Task: estimate the r²SCAN+rVV10 result for one Sr atom on free-standing monolayer 1H-MoSe2 with one Mo vacancy (where it lands, in a periodic sheet of 80 atoms).
Answer: ε_HOMO relative to E_vac on the atom's side -4.27 eV and LUMO energy relative to the vacuum level on the atom's side -3.90 eV

Task: estimate the HSE06+rVV10 on r²SCAN+rVV10 geometries result for single Ca atom on freestanding pristine monolayer 1T-ZrS2 (adsorbed state, 48-atom supercell of the sheet) (remark: the spin state depends on the k-mesh).
Answer: ε_HOMO relative to E_vac on the atom's side -4.22 eV and LUMO energy relative to the vacuum level on the atom's side -3.96 eV

Q: What does r²SCAN+rVV10 give for one Ta atom on free-standing monolayer h-BN with a single B vacancy, at 4% biaxial tension (where it lands, in a periodic sheet of 71 atoms)?
A: The ε_HOMO relative to E_vac on the atom's side is -3.12 eV and the LUMO energy relative to the vacuum level on the atom's side is -2.47 eV.

Task: estimate the r²SCAN+rVV10 result for one Sr adatom on free-standing monolayer h-BN with a tetravacancy (one N and its three neighbours removed) whose 6 rim atoms each hold one H (adsorbed state, 74-atom supercell of the sheet).
Answer: ε_HOMO relative to E_vac on the atom's side -3.39 eV and LUMO energy relative to the vacuum level on the atom's side -1.74 eV

Task: estimate the r²SCAN+rVV10 result for single Sc atom on bicrystalline freestanding monolayer h-BN, 21.8° tilt boundary, 5-7 ring structure with N-N bonds (as adsorbed, incident from above, supercell with 96 atoms in the sheet) (remark: the cell has a second, opposite boundary).
Answer: ε_HOMO relative to E_vac on the atom's side -3.10 eV and LUMO energy relative to the vacuum level on the atom's side -2.15 eV

Task: estimate the HSE06+rVV10 on r²SCAN+rVV10 geometries result for one Cs atom on free-standing monolayer 1H-MoS2 with O in place of both S atoms of one column (where it lands, in a periodic sheet of 81 atoms) (remark: the spin state depends on the k-mesh).
Answer: ε_HOMO relative to E_vac on the atom's side -3.65 eV and LUMO energy relative to the vacuum level on the atom's side -3.36 eV